Calculated properties

PET-OMat-S (machine-learned potential) predicts that Mg5Pb3S4Se2Te2 (space group I4mm) (remark: doubtful: the cell and its end members may not have kept one structure) has an energy of mixing from Pb4S2SeTe and Mg4S2SeTe in the P4mm structure of 120.7 meV/atom.
r²SCAN predicts that MgPb3S2SeTe (space group I4mm) (remark: doubtful: the cell and its end members may not have kept one structure) has an energy of mixing from Pb4S2SeTe and Mg4S2SeTe in the P4mm structure of 43.82 meV/atom.